Simulation summary

- Ni_1 on Zn(0001): r²SCAN+rVV10 (remark: the adatom is partly embedded, or the surface buckles under it) place-exchange energy with a surface atom -1.718 eV
- β-Si$_{3}$N$_{4}$ [P6$_{3}$/m], B-Mg pair (B$_{\mathrm{Si}}$–Mg$_{\mathrm{Si}}$), charge -2, spin 1/2, about Cs symmetry, nucleus: Mg with 4 N at 1.93 to 2.00 Å, part of the defect, 2.0 Å from the atom with the most spin: HSE06 ²⁵Mg quadrupolar coupling constant C$_{Q}$ -6.03 MHz, asymmetry of the EFG tensor 0.20, net unpaired spin inside the atomic Voronoi polyhedron 0.000 electrons, s contribution to the site's PAW-sphere spin magnetisation -0.002 electrons, local p-channel spin population (PAW-sphere projection) -0.002 electrons, N$_{d}$↑ − N$_{d}$↓ in the atom's PAW sphere 0.001 electrons
- amorphous mixed oxide of indium, gallium and zinc in the atomic proportions 2:1:2, In atom (bonded to 5 O at 2.08 to 2.20 Å), quenched sample no. 5, free of defects: r²SCAN with semicore states (remark: such values missed their lab check, which had only other elements; a learned potential made the glass) ¹¹⁵In nuclear quadrupole coupling constant (C_Q) 152 MHz
- H-covered GaN(0001), neutral Y atom on Ga's site, H on three top atoms in four, 1.05 nm² cell: rev-vdW-DF2//r²SCAN+rVV10 (remark: r2SCAN+rVV10 missed its lab check; includes a rearrangement of the surface) E$_{seg}$ from atomic layer 5 to a covered surface-layer site (negative if favourable) 0.31 eV, surface segregation energy from the fifth atomic layer to a threefold site (negative if favourable) -1.30 eV, segregation energy, E(atomic layer 3) − E(atomic layer 5) 0.00 eV
- amorphous indium zinc oxide with an atomic In:Zn ratio of 2:1, In atom (bonded to 6 O; to 5 O without the defect; 3.62 Å from the defect) at an O vacancy (charge +2; the missing O was bonded to 2 In and 2 Zn; nearest metals Zn at 2.0 Å, In at 2.2 Å, Zn at 2.3 Å, In at 2.4 Å and In at 3.6 Å): HSE06 on r²SCAN geometries (remark: such values missed their lab check, which had only other elements; a learned potential made the glass; includes a lasting rearrangement of the glass) ¹¹⁵In nuclear quadrupole coupling constant (C_Q) 204 MHz
- amorphous mixed oxide of indium, gallium and zinc in the atomic proportions 1:3:2, In atom (neighbours O at 2.03, 2.14, 2.16, 2.23 and 2.24 Å; nearest metal Ga at 2.95 Å; 2.18 Å from the defect) at an O vacancy (charge +2; the missing O was bonded to 2 In and 1 Ga; nearest metals In at 2.2 Å, Ga at 2.8 Å, In at 3.0 Å, Zn at 3.2 Å and Ga at 3.3 Å): r²SCAN (remark: such values missed their lab check, which had only other elements; a learned potential made the glass) ¹¹⁵In nuclear quadrupole coupling constant (C_Q) 379 MHz, asymmetry η$_{Q}$ of the quadrupole coupling tensor 0.71
- amorphous mixed oxide of indium, gallium and zinc in the atomic proportions 2:3:1, Ga atom (bonded to 4 O; 1.71 Å from the defect) at an O vacancy holding one H (charge +1; as H on metal; the missing O was bonded to 2 Ga and 1 Zn; nearest metals Ga at 1.7 Å, Ga at 1.7 Å, Zn at 2.6 Å, Ga at 3.5 Å and Zn at 3.5 Å): HSE06 on r²SCAN geometries (remark: such values missed their lab check; a learned potential made the glass; includes a lasting rearrangement of the glass) C_Q(⁷¹Ga) 11.5 MHz
- the gas-phase oxygen transfer Rh(hfac)(CO) + N2O → RhO(hfac)(CO) + N2, hfac: hexafluoroacetylacetonate: transition-state theory with Eckart tunneling on PBE0-D3(BJ)//ωB97X-D3(BJ) (remark: the same calculation in ωB97M-V missed its lab check on rates; needs a change of spin, so may be far slower; a far lower saddle may exist) singlet-channel log₁₀[k$_{∞}$(100 °C)/(cm³ molecule⁻¹ s⁻¹)] -22.8, singlet-channel log₁₀[k$_{∞}$(200 °C)/(cm³ molecule⁻¹ s⁻¹)] -20.8, singlet-channel log₁₀[k$_{∞}$(300 °C)/(cm³ molecule⁻¹ s⁻¹)] -19.4, singlet-channel log₁₀[k$_{∞}$(400 °C)/(cm³ molecule⁻¹ s⁻¹)] -18.5
- amorphous mixed oxide of indium, gallium and zinc in the atomic proportions 3:2:1, O atom (neighbours Ga at 1.89 Å (which has 4 O), In at 2.25 Å (5 O), In at 2.35 Å (6 O), In at 2.36 Å (5 O); 2.48 Å from the defect) at an O vacancy holding one H (charge +1; as H on metal; the missing O was bonded to 4 In; nearest metals In at 2.0 Å, In at 2.2 Å, In at 2.2 Å, In at 2.3 Å and Ga at 3.3 Å): r²SCAN (remark: such values missed their lab check; a learned potential made the glass) ¹⁷O NMR quadrupolar coupling parameter C_Q -2.41 MHz, asymmetry η$_{Q}$ of the quadrupole coupling tensor 0.57
- ferroelectric Pca2_1 Hf$_{0.5}$Zr$_{0.5}$O$_{2}$(001) film sandwiched between W(110) electrodes under short-circuit conditions, 8 cation planes thick, ordered alloy, bcc W strained to fit the film, abrupt single-domain model, polarization counted from cubic fluorite, with Mg in place of all the outermost cations and 1 O removed for each outermost cation at its top interface, polarized away from the top interface: r²SCAN+rVV10 (remark: not checked against measurements; the film became distorted at an interface) internal electric field along the film normal (positive along the polarization) -4.3 MV/cm
- H at an interstitial site in amorphous In-Ga-Zn oxide (In:Ga:Zn = 2:2:1 at. ratio), 168-atom supercell, sample 7, E$_{F}$ at the CBM, referenced to ½H$_{2}$: HISS (remark: a learned potential made the glass; the activation energy is too high, to judge by measurements) sum of the lowest formation energy and the long-range migration barrier, charge +1 0.53 eV
- anatase TiO$_{2}$ [I4$_{1}$/amd], Ni substituting for Ti, M$_{tot}$ = 2 μ_B at q = +2, M$_{tot}$ = 1 μ_B at q = +1: DD-r²SCAN (remark: the same atoms are lower as another defect; such values missed their lab check) 1D effective phonon energy ħΩ, charge +2, +2/+1 CCD 35 meV, relaxation energy in charge state +1, from the equilibrium geometry of charge state +2 1.21 eV, Huang–Rhys factor for lattice relaxation after the charge-state change +2 → +1, evaluated in charge state +1 24, 1D effective phonon energy ħΩ, charge +1, +2/+1 CCD 44 meV, emission FWHM at 0 K for electron capture in charge state +2 0.52 eV
- Si, pair made of substitutional Au and vanadium in an interstitial position, M$_{tot}$ = 2 μ_B at q = 0, M$_{tot}$ = 3 μ_B at q = -1: HISS (remark: from an extrapolated curve; such barriers missed their lab check, and real ones can be far lower) ΔE$_{b}$ for hole capture, q = -1 (classical, from potential energy curves along the configuration coordinate) 1.34 eV
- single bismuth adatom at an A-type step, with its square microfacet, on Au(111): transition-state theory on PBEsol with r²SCAN+rVV10's prefactor (remark: the same calculation in r2SCAN+rVV10 missed its lab check on barriers) adatom jump rate per path on the terrace at 25 °C 6.9e+09 s⁻¹, adatom jump rate per path on the terrace at 100 °C 2.1e+10 s⁻¹, adatom jump rate per path on the terrace at 250 °C 7.3e+10 s⁻¹
- wurtzite ZnO with Cd on 8.33% of the cation sites, (0001) film at +1% biaxial strain, one quasi-random Zn44Cd4O48 cell: r²SCAN+rVV10 density ρ 5.844 g/cc, effective polar phonon frequency perpendicular to the c axis 393 cm-1, effective polar phonon frequency for E ∥ c 362 cm-1
- an O vacancy with added 2 H near the interface of Hf0.5Zr0.5O2/SiO2 on Si(001), 0.1 Å into the amorphous SiO2 from interface 2, the first interface of SiO2 with Hf0.5Zr0.5O2: HISS (remark: one site in one model; not checked against measurements) binding energy of 2 H relative to free atoms (positive = bound), in charge state +2 before and after 4.89 eV, binding energy of 2 H relative to free atoms (positive = bound), in charge state 0 before and after 6.22 eV, energy gained on binding 2 isolated hydrogen atoms, Fermi level at the VBM of Si 4.89 eV, binding energy of 2 H atoms with respect to free atoms, positive for bound, Fermi level at the middle of the Si band gap 5.25 eV, binding energy of 2 H atoms with respect to free atoms, positive for bound, Fermi level at the Si conduction-band edge 6.22 eV